When Zn₃Be₂O₅ (space group No. 33) is calculated with r²SCAN+rVV10, the heat of formation is -2.18 eV atom⁻¹.